compound, space group, system, functional, remark, net moment [μB per atom], lab value
Hf2ZrMoSe8, "C2/m, #12", -, BEEF-vdW, not the ground state, 0.00, -
MoRuIrO6, P3m1, "+1% biaxial strain in the (0001) plane, other dimensions held", PBEsol, -, 0.21, -
CoMn, "Pm-3m, #221", -, r2SCAN, -, 2.02, -
RhAg, "Pm-3m, #221", -, r2SCAN+SOC, -, 0.55, -
Li2ReBr4Cl2, "P-1, #2", -, optB86b-vdW, not the ground state, 0.33, -
HfCo2Cu, "P4/mmm, #123", on the lattice of HfRh2Cu, LDA, -, 0.18, -
LaMn2Ga2, "I4/mmm, #139", -, WC, not the ground state, 1.26, -
AlNiF6, R-3, on the lattice of CrNiF6, LDA, -, 0.12, -
WVS3Se, "P3m1, #156", -, LDA, -, 0.09, -
molybdenum tribromide, "R-3c, #167", -, mBEEF, not the ground state, 0.75, -
YMn2Si2, "Fmmm, #69", -, r2SCAN+rVV10, -, 0.88, -
Co3Ga2Ge, "Cmmm, #65", -, PBEsol, -, 0.24, -
VZn3, "P6_3/mmc, #194", -, r2SCAN, -, 0.30, -
CrCo2Al, "I4/mmm, #139", -, LDA, -, 0.75, CrCo2Al (Fm-3m): saturation moment per atom 0.388 μB
Cs2MnF5, "P4/mmm, #123", -, HSE06, -, 0.00, -
Ca2MnAg3Ge4, C222, -, HSE06, -, 0.43, -
NbNi3, "Pm-3m, #221", -, SCAN, -, 0.23, -
CaRhCoP2, "I-4m2, #119", +1.5% shear strain between [110] and [001], HSE06, "doubtful: the cells may differ in a second way, such as a distortion that only some of them made, so their differences needn't come from the stated change", 0.31, -
CoPdAg2In, "P3m1, #156", -, PBEsol, -, 0.38, -
RuCo3, "R-3m, #166", -, optB86b-vdW, -, 1.10, -
Sr2IrNiO6, "I4/m, #87", -, HSE06, -, 0.50, -
Lu3CoNi2, "P4/mmm, #123", -, r2SCAN, -, 0.16, -
CoSnCl5F, "P1, #1", at 1 GPa, HSE06, -, 0.38, -
RbCrTe2, "R3m, #160", -, SCAN, -, 0.75, -